{"formula": "monoclinic manganese(II) oxide", "sg": "Cm", "case": "at 6 gigapascals", "xc": "DFT-HSE06", "magnetic moment per atom [μB/atom]": 0.00}
{"formula": "hexagonal Ir-Pb compound IrPb", "sg": "P6_3/mmc", "xc": "DFT-r2SCAN", "mean density of states in a window of roughly ±0.2 eV centred on EF [states/eV per atom]": 0.445, "mean carrier speed at the Fermi energy [10⁵ m/s]": 6.714, "Voigt–Reuss–Hill shear modulus [GPa]": 50.14, "Hill-averaged Young's modulus [GPa]": 134.6, "C11 [GPa]": 174.4, "C12 [GPa]": 110.3}
{"formula": "triclinic ordered Ba2GeN2BrI0.5Cl0.5", "sg": "P1", "xc": "HSE06+BSE", "binding energy E_bind of the lowest momentum-direct exciton [eV]": 1.337, "589 nm refractive index with excitonic contributions included": 2.070}
{"formula": "tetragonal FNaPbSe", "sg": "P4/nmm", "xc": "DFT-PBEsol", "remark": "doubtful: the cell is unstable against strain in DFT", "Hill-averaged Young's modulus [GPa]": 32.11, "ν_VRH": 0.387, "polycrystalline longitudinal sound velocity [km s⁻¹]": 3.113, "shear sound speed (polycrystalline) [km s⁻¹]": 1.336, "Debye temperature (elastic) [K]": 162.9}
{"formula": "monoclinic Ru-Cu-Ir-Co compound Ru6Cu2IrCo6", "sg": "Cm", "case": "uniaxial strain ∥ [001]: -0.8%", "xc": "DFT-PBEsol", "remark": "not the ground state", "volume per atom [Å3/atom]": 12.0}
{"formula": "cubic magnesium rhodium sulfide (MgRh2S4)", "sg": "Fd-3m", "xc": "PET-OMat-S (machine-learned potential)", "incompressibility [GPa]": 98}
{"formula": "rock-salt cadmium oxide", "case": "uniaxial strain ∥ [001]: -4.5%", "xc": "WC+SOC", "mean density of states in a window of roughly ±0.2 eV centred on EF [states/eV per atom]": 0.138}
{"formula": "Pd4Ag5", "sg": "C2/m", "xc": "vdW-DF", "formation energy per atom [eV/atom]": -0.06}
{"formula": "trigonal niobium molybdenum indium carbide (NbMoInC)", "sg": "P-3m1", "xc": "DFT-r2SCAN", "volume per atom [Å3/atom]": 15.2}
{"formula": "tetragonal Ir-Co-Al compound IrCoAl2", "sg": "P4/mmm", "case": "biaxial ε∥ = +3%, (001) plane", "xc": "HSEsol", "mean density of states in a window of roughly ±0.2 eV centred on EF [states/eV per atom]": 0.179, "spin polarisation of the electronic states near the Fermi level [%]": 0.04, "highest spin moment of any atom [Bohr magnetons]": 0.970}
{"formula": "trigonal AsIrO6Rb", "sg": "P312", "xc": "DFT-HSE06", "highest spin moment of any atom [Bohr magnetons]": 1.515}
{"formula": "C5H5Cl3Hf", "sg": "P21/m", "case": "at 1.5 GPa", "xc": "HSE06+D3", "computed energy gap [eV]": 4.86}
{"formula": "cubic barium bismuthate", "sg": "Pm-3m", "case": "at 2 gigapascals", "xc": "HSE12s", "mean density of states in a window of roughly ±0.2 eV centred on EF [states/eV per atom]": 0.118}
{"formula": "trigonal tantalum niobium indium carbide (TaNbInC)", "sg": "P-3m1", "xc": "PBEsol+DMFT", "maximum dynamically screened moment of a d shell in the paramagnetic state [Bohr magnetons]": 0.061, "max. d-shell μ_inst [Bohr magnetons]": 1.701, "quasi-particle mass in units of the bare band mass": 1.039}
{"formula": "monoclinic CSi2V2Y2", "sg": "C2/m", "xc": "DFT-PBEsol", "formation energy per atom [eV/atom]": -0.67}
{"formula": "orthorhombic vanadium chromium carbide (V2CrC2)", "sg": "Cmc2_1", "xc": "DFT-r2SCAN", "mean density of states in a window of roughly ±0.2 eV centred on EF [states/eV per atom]": 0.643}